compound; symmetry; case; measured; theory; remark; result
rhombohedral V3MoO6; #146; -; -; LDA; -; "density of states within about 0.2 eV of the Fermi level 0.551 states/eV per atom; spin polarisation near the Fermi level 65.96 %; largest spin moment on one atom 1.011 μB"
hexagonal Fe3GeS4O; #187; on the lattice of V3GeS4O; -; PBE; -; "density of states within about 0.2 eV of the Fermi level 1.014 states/eV per atom; spin polarisation near the Fermi level -49.87 %; largest spin moment on one atom 3.325 μB"
orthorhombic CoCu2Ni; #65; -; -; PBE; -; "density of states within about 0.2 eV of the Fermi level 1.242 states/eV per atom; mean Fermi velocity 2.363 10⁵ m/s; spin polarisation near the Fermi level -66.67 %; largest spin moment on one atom 1.655 μB; Drude plasma energy (mean over directions) 5.849 eV; resistivity times mean free path, ρλ (mean over directions) 6.548 10⁻¹⁶ Ω m²"
ZrHfCN; R3m; -; -; LDA; -; "density of states within about 0.2 eV of the Fermi level 0.232 states/eV per atom; mean Fermi velocity 8.697 10⁵ m/s"
rhombohedral PdCoOTe; #160; on the lattice of PdCoOSe; -; PBEsol+U; -; "density of states within about 0.2 eV of the Fermi level 0.440 states/eV per atom; mean Fermi velocity 4.976 10⁵ m/s; spin polarisation near the Fermi level -30.19 %; largest spin moment on one atom 2.199 μB"
cubic In4CN3; #221; on the lattice of Zr4CN3; -; PBE; -; density of states within about 0.2 eV of the Fermi level 0.301 states/eV per atom
orthorhombic Ba3Al2Si2; #71; +1% biaxial strain in the (010) plane; -; PBE+D3; -; "density of states within about 0.2 eV of the Fermi level 0.432 states/eV per atom; energy relative to the unstrained cell 1.343 meV/atom; mean in-plane stress, positive in tension 0.804 GPa"
NbWSe3Te; P3m1; -; -; PBE; -; density of states within about 0.2 eV of the Fermi level 0.682 states/eV per atom
hcp Ru; -; +2.25% biaxial strain in the (10-10) plane; -; LDA; -; "density of states within about 0.2 eV of the Fermi level 0.861 states/eV per atom; mean Fermi velocity 6.186 10⁵ m/s"
CrMn2GaN; P4/mmm; -; -; rSCAN; doubtful; "density of states within about 0.2 eV of the Fermi level 0.573 states/eV per atom; spin polarisation near the Fermi level -7.36 %; largest spin moment on one atom 2.683 μB"
hexagonal TiMoN2; #187; -; -; optB88-vdW; -; "density of states within about 0.2 eV of the Fermi level 0.461 states/eV per atom; mean Fermi velocity 4.311 10⁵ m/s"
tetragonal RuNi3CuAl5; #99; -; -; LDA; -; density of states within about 0.2 eV of the Fermi level 0.328 states/eV per atom
orthorhombic CoAl2; #65; -; -; PW91; -; density of states within about 0.2 eV of the Fermi level 0.422 states/eV per atom
monoclinic PtPd3Ge2Si2; #6; at 4 GPa; -; PBEsol; -; density of states within about 0.2 eV of the Fermi level 0.234 states/eV per atom
Sn2GeTe4Se2; -; sheet; -; rSCAN; -; density of states within about 0.2 eV of the Fermi level 0.334 states/eV per atom
orthorhombic Ta2SiGe; #25; +0.5% uniaxial strain along [010]; -; r2SCAN; -; "density of states within about 0.2 eV of the Fermi level 0.336 states/eV per atom; mean Fermi velocity 7.319 10⁵ m/s; energy relative to the unstrained cell 0.213 meV/atom; uniaxial stress, positive in tension 0.852 GPa"
TaNbAsP; Imm2; -1% biaxial strain in the (001) plane; -; PBE; -; "density of states within about 0.2 eV of the Fermi level 0.145 states/eV per atom; energy relative to the unstrained cell 3.746 meV/atom; mean in-plane stress, positive in tension -3.520 GPa"
gupeiite (Fe3Si); -; at 20 GPa; Fe3Si (D03, Fm-3m) at ambient pressure: ordered moment 2.3 μB (for Fe, B site, approximate, neutron diffraction); r2SCAN; -; "density of states within about 0.2 eV of the Fermi level 0.660 states/eV per atom; mean Fermi velocity 3.971 10⁵ m/s; spin polarisation near the Fermi level -18.94 %; largest spin moment on one atom 2.607 μB"
cubic Ga4As3N; #215; -; -; PBEsol; doubtful; density of states within about 0.2 eV of the Fermi level 0.087 states/eV per atom
monoclinic Co2Ag2Al3; #8; +2% uniaxial strain along [001]; -; BLYP; -; density of states within about 0.2 eV of the Fermi level 0.477 states/eV per atom
orthorhombic FeNi3; #65; -; FeNi3 (phase not stated): ordered moment 2.97 μB (for Fe, ordered alloy, order about 0.9 assumed, neutron diffraction); LAK; -; "density of states within about 0.2 eV of the Fermi level 0.715 states/eV per atom; mean Fermi velocity 3.921 10⁵ m/s; spin polarisation near the Fermi level -67.16 %; largest spin moment on one atom 3.054 μB"
tetragonal RuIrGeSi; #99; -0.5% biaxial strain in the (001) plane; -; PBE; -; "density of states within about 0.2 eV of the Fermi level 0.466 states/eV per atom; mean Fermi velocity 5.073 10⁵ m/s; energy relative to the unstrained cell 0.482 meV/atom; mean in-plane stress, positive in tension -1.583 GPa"
rock-salt HfN; #225; -; -; LDA; -; "density of states within about 0.2 eV of the Fermi level 0.293 states/eV per atom; mean Fermi velocity 11.24 10⁵ m/s"
tetragonal FeNi2; #139; +0.8% biaxial strain in the (001) plane; -; PBEsol; -; "density of states within about 0.2 eV of the Fermi level 0.808 states/eV per atom; mean Fermi velocity 3.684 10⁵ m/s; spin polarisation near the Fermi level -50.81 %; largest spin moment on one atom 2.564 μB; energy relative to the unstrained cell 0.930 meV/atom; mean in-plane stress, positive in tension 2.030 GPa"